Calculated properties

AgOCN(001) surface [P21/m, monoclinic], outermost layer O, subsurface C and N, from the bulk band edges by r2SCAN+rVV10 -> IP 7.65 eV
Hf3Si(100) surface [Pm-3m, cubic], outermost layer HfSi, subsurface 2 Hf and, on the other side, outermost layer 2 Hf, subsurface HfSi by r²SCAN -> average surface energy of the two slab faces 1.78 J/m², average tensile surface stress (τ11 + τ22)/2 3.0 N/m